1. BeCu2GeSeS3 (Cm): r2SCAN meta-GGA mean nearest-neighbour (NN) distance of sulfur for a coordination number of 4 2.237 angstrom, mean nearest-neighbour (NN) distance of selenium for a coordination number of 4 2.366 angstrom